First-principles data

CH5ClNO3PZn in P21/c, no. 14 by r2SCAN+rVV10 => vibrational free energy at 50 K 180 meV atom⁻¹, vibrational free energy at 100 K 179 meV atom⁻¹, vibrational free energy at 200 K 171 meV atom⁻¹, vibrational free energy at 298 K 159 meV atom⁻¹, vibrational free energy at 600 K 96 meV atom⁻¹, vibrational free energy at 1000 K -27 meV atom⁻¹
MnSeO4·H2O in C2/c by r2SCAN+U => vibrational free energy at 50 K 125 meV atom⁻¹, vibrational free energy at 100 K 123 meV atom⁻¹, vibrational free energy at 200 K 114 meV atom⁻¹, vibrational free energy at 298 K 99 meV atom⁻¹, vibrational free energy at 600 K 22 meV atom⁻¹, vibrational free energy at 1000 K -129 meV atom⁻¹
6H-Ba3CaIr2O9 in C2/c, no. 15 by r2SCAN meta-GGA => vibrational free energy at 50 K 53 meV atom⁻¹, vibrational free energy at 100 K 50 meV atom⁻¹, vibrational free energy at 200 K 36 meV atom⁻¹, vibrational free energy at 298 K 14 meV atom⁻¹, vibrational free energy at 600 K -94 meV atom⁻¹, vibrational free energy at 1000 K -294 meV atom⁻¹
YBS3 in P21/c, no. 14 by r2SCAN meta-GGA => vibrational free energy at 50 K 57 meV atom⁻¹, vibrational free energy at 100 K 55 meV atom⁻¹, vibrational free energy at 200 K 42 meV atom⁻¹, vibrational free energy at 298 K 21 meV atom⁻¹, vibrational free energy at 600 K -83 meV atom⁻¹, vibrational free energy at 1000 K -275 meV atom⁻¹
La3FeO6 in Cmc21, no. 36 by r2SCAN+U => vibrational free energy at 50 K 53 meV atom⁻¹, vibrational free energy at 100 K 51 meV atom⁻¹, vibrational free energy at 200 K 39 meV atom⁻¹, vibrational free energy at 298 K 18 meV atom⁻¹, vibrational free energy at 600 K -83 meV atom⁻¹, vibrational free energy at 1000 K -274 meV atom⁻¹
Cd3BeTe4 in P-43m, no. 215 by r2SCAN+rVV10 => vibrational free energy at 50 K 24 meV atom⁻¹, vibrational free energy at 100 K 17 meV atom⁻¹, vibrational free energy at 200 K -11 meV atom⁻¹, vibrational free energy at 298 K -49 meV atom⁻¹, vibrational free energy at 600 K -211 meV atom⁻¹, vibrational free energy at 1000 K -484 meV atom⁻¹
Y2MgMnO6 in P21/c, no. 14 by r2SCAN+U => vibrational free energy at 50 K 69 meV atom⁻¹, vibrational free energy at 100 K 68 meV atom⁻¹, vibrational free energy at 200 K 61 meV atom⁻¹, vibrational free energy at 298 K 48 meV atom⁻¹, vibrational free energy at 600 K -31 meV atom⁻¹, vibrational free energy at 1000 K -190 meV atom⁻¹
lead carbodiimide in Pnma, no. 62 by r2SCAN+rVV10 => vibrational free energy at 50 K 90 meV atom⁻¹, vibrational free energy at 100 K 86 meV atom⁻¹, vibrational free energy at 200 K 71 meV atom⁻¹, vibrational free energy at 298 K 47 meV atom⁻¹, vibrational free energy at 600 K -57 meV atom⁻¹, vibrational free energy at 1000 K -247 meV atom⁻¹